DFT results

According to r²SCAN+rVV10, octafluorocyclobutane adsorbed on fluorinated bixbyite In2O3(111), with 3.4 bridging F per nm² (coverage 0.56 per nm², intact) has a shortest bond from adsorbate F to surface In of 2.63 Å and a largest change in C-F bond length on adsorption of 0.019 Å.